Computed values

Cr₃AlB₄ in Pmmm by r2SCAN meta-GGA → calculated VBM–CBM gap 0.0 eV
La₂Mg₆Sn₃ in P6̄2m by r2SCAN meta-GGA → average Bader charge of La 1.41 e, average Bader charge of Mg 1.23 e, average Bader charge of Sn -2.80 e
Na₃Sc₂InO₆ in C2/m by r2SCAN meta-GGA → conduction-band effective mass along b 0.46 m_e, m_e*[100] 0.46 m_e, effective electron mass along c* 0.61 m_e
K₃MgIn₃Br₈ in R3̄m by r2SCAN+rVV10 → absolute value of eQV_zz/h at the magnesium nucleus 0.140 MHz, highest pure quadrupole resonance frequency of magnesium 0.042 MHz, In-site V_zz 2.50 ×10²¹ V/m², η_Q(In) 0.61, absolute value of eQV_zz/h at the indium nucleus 46.6 MHz, highest pure quadrupole resonance frequency of indium 7.53 MHz
Ti₃BBi in P6₃/mmc by r2SCAN meta-GGA → Ti–B nearest-neighbor distance 2.17 angstrom, Ti–Bi nearest-neighbor distance 3.04 angstrom
K₂PbSc₂O₆ in C2/m by r2SCAN meta-GGA → ΔH_f -2.5 eV atom⁻¹
Tl4VSe4 in I-42m by r2SCAN+rVV10 → magnetisation μ_0M 0.038 T, spin polarization at the Fermi level 100 %
Cr₃CoAs₄ in P2/m by r2SCAN meta-GGA → average QTAIM atomic volume of Cr 10.9 Å³, average QTAIM atomic volume of Co 11.3 Å³, average QTAIM atomic volume of As 20.9 Å³
FeIrBr6 in P-31c by r2SCAN+U+rVV10 → separation of the two highest valence bands in the VBM spin channel 0.00 eV
Pu3Cl3F5 in P-62m by r2SCAN+U → average QTAIM atomic volume of Pu 20.6 Å³, average QTAIM atomic volume of Cl 39.0 Å³, average QTAIM atomic volume of F 15.9 Å³
La₄Pd₁₂Zn in Im3̄m by r2SCAN meta-GGA → modulus of rigidity (G) 33.6 GPa, modulus of elasticity in tension 92.2 GPa, Poisson's ratio (μ) 0.37, theoretical density 9.96 g/cm^3, bulk modulus B 120 GPa, universal anisotropy factor A_U 0.07
Tl₂SnGeBr₆ in P2₁/c by r2SCAN+rVV10 → atomic volume 32 Å^3/atom
AgBi₂SbTe₄ in P2/m by r2SCAN+rVV10 → tellurium 5p occupation number per atom 4.3, normalized first moment of the occupied Te 5p projected density of states about E_F -3.42 eV
CsLaSnSe3 in P21/m by r2SCAN with spin–orbit coupling → magnitude of the valence-band spin splitting 0.00 meV, spin-splitting parameter α of the valence band 0.00 eV Å, CB spin splitting 0.00 meV, conduction-band spin-splitting coefficient α 0.00 eV Å
Ti₄C₂BiAs in P6̄m2 by r2SCAN meta-GGA → Fermi-level DOS including spin-orbit effects 0.52 per eV per atom
Tl₃Nd₂DyTe₆ in C2/m by r2SCAN+rVV10 → atomic volume 35 Å^3/atom